Simulation summary

tetragonal ZrZn4Sb2As2 [P4/mmm], (001)-plane biaxial strain: +3%
functional: DFT (PBE)
theoretical band gap: 0.00 eV

orthorhombic MoTa2CN2 [Amm2]
functional: LAK
theoretical band gap: 0.00 eV